DFT results

| Crystal | Symmetry | Theory | Result |
|---|---|---|---|
| CuLa3O6 | Cmc2_1 | r²SCAN | bulk over shear modulus 3.00; longitudinal sound speed 5.26 km/s; transverse sound speed 2.53 km/s; mean sound speed 2.84 km/s; Debye temperature 337 K; minimum lattice thermal conductivity 0.91 W/(m K) |
| Be5Hf | P6/mmm | r²SCAN | wavelength (dip in reflectance) 440 nm; reflectance (dip in reflectance) 46 % |
| Ba2PtHfO6 | Fm-3m | r2SCAN shifted to the HSE06 gap | refractive index at long wavelengths 2.20; electronic permittivity 4.84; refractive index at 589 nm 2.26; Abbe number 27; onset of direct absorption at 1 per μm 3.71 eV; calculated onset above band gap 0.26 eV |
| In2Cu2TeS3 | C2 | r²SCAN | hole mass (at 18° from a) 0.65 m_e; hole mass (along b) 0.93 m_e; hole mass (at 18° from the normal to the ab plane) 1.3 m_e |
| OsCuTlBr6 | P312 | r2SCAN+rVV10 | energy of formation -0.37 eV/atom |
| GdKGeS4 | P2_1 | r2SCAN+rVV10 | bulk modulus 29 GPa |
| Al3In4MgBa2 | P-4m2 | r²SCAN | mean Bader charge (Ba) 1.21 e; mean Bader charge (Mg) 1.39 e; mean Bader charge (In) -1.12 e; mean Bader charge (Al) 0.22 e |
| Ca7SeBr12 | R-3 | r2SCAN+rVV10 shifted to the HSE06 gap | refractive index at long wavelengths 1.79; electronic permittivity 3.19; refractive index at 589 nm 1.82; birefringence at long wavelengths 0.005; birefringence at 589 nm 0.006; Abbe number 32 |
| NiSbF | Pmmn | r²SCAN | mean interband ε2 from 800 to 2500 nm 21 |
| Ga3PtLa2 | Pmm2 | r²SCAN | nearest neighbours (Ga–Ga) 2.50 Å; nearest neighbours (Pt–Ga) 2.54 Å; nearest neighbours (La–Ga) 3.25 Å; nearest neighbours (La–Pt) 3.25 Å |
| MgCaK2Sb2 | P-4m2 | r2SCAN+rVV10 | mean electron mass 0.22 m_e |
| C13H9BrN2O2 | P21 | r2SCAN+rVV10 | mean Bader charge (C) 0.17 e; mean Bader charge (H) 0.15 e; mean Bader charge (O) -1.20 e; mean Bader charge (N) -0.53 e; mean Bader charge (Br) -0.09 e |